First-principles data

Crystal, Symmetry, System, Functional, Remark, Result, experiment
cobalt monoboride(100), Pnma, 5.1 Å slab, DFT-LDA, -, workfunction 4.34 eV, -
Sn3ZnO4, Pmm2, -, SevenNet-l3i5+D3(BJ) (machine-learned potential), -, polycrystalline shear modulus in the Voigt-Reuss-Hill approximation 17.28 GPa; E_VRH 43.69 GPa, -
Ti3NbC2, Imm2, "neutral niobium vacancy, 24-atom supercell, referenced to the pure elements", PET-OMAD-S (machine-learned potential), -, ΔEf 4.43 eV, -
PdNi, C2/m, -, GGA-PBE, -, density of states within about 0.4 eV of the Fermi energy 1.418 states/eV per atom; spin polarization P close to the Fermi level -64.04 %; largest atomic spin magnetic moment 0.804 μB, -
selenium disulphide, C2, -, PBE+D3(BJ), -, ρ 3.342 g cm⁻³; average nearest-neighbour interatomic distance 2.134 Å; a-axis length 7.575 Å; lattice parameter b 4.028 Å; c-axis lattice parameter 4.660 Å; β (conventional cell) 90.61 degrees, -
L11 NiCu, -, -, r²SCAN, -, cell volume per atom 10.8 A^3/atom, -
W3Ge2Si4(010), Fmm2, 20.8 Å slab, rev-vdW-DF2, doubtful: it includes the strain energy of another functional's geometry, specific surface energy 2.18 J m⁻², -
PdCu5(100), C2/m, 12.7 Å slab, GGA-PBE, -, workfunction 4.79 eV, -
ZrTaC2(11-20), R-3m, 9.6 Å slab, GGA-PBEsol, -, average nearest-neighbour interatomic distance 2.170 Å; film thickness measured between the outermost atomic centers 7.952 Å; closest atom–atom distance 2.063 Å, -
GaAl3PSb3(010), Cm, 8.5 Å slab, GGA-PBEsol, -, specific surface energy 0.60 J m⁻², -
HfSnGe2O8, I-4m2, -, MACE-MPA-0 (machine-learned potential), -, heat of formation -2.20 eV per atom, -
Nb2Mo2Se5S, Pm, -, PET-OMat-S (machine-learned potential), -, cell volume per atom 19.6 A^3/atom, -
orthorhombic BaF2, Pnma, "(001) surface, 16.0 Å film", revPBE, -, ionization energy 6.63 eV, -
BiSb3SeS3Te2, -, 2D slab, HSEsol, doubtful, electron affinity 4.75 eV, -
β-NaFeO2-type magnesium silicon nitride, -, "aluminum incorporated on the silicon sublattice, with 25% aluminum", HSE03, -, theoretical largest Eg near the Fermi energy 4.490 eV; theoretical E_gap (HOMO-LUMO) 0.000 eV; total magnetic moment per cell 1 μB; largest atomic spin magnetic moment 0.157 μB, undoped MgSiN2 (Pna21): band gap = 5.6 eV (X-ray emission and absorption)
ordered Mg0.5Zn0.5O(010), C2/m, 4.5 Å slab, GGA-PBEsol, -, average nearest-neighbour interatomic distance 2.033 Å; film thickness measured between the outermost atomic centers 2.947 Å; closest atom–atom distance 1.985 Å, -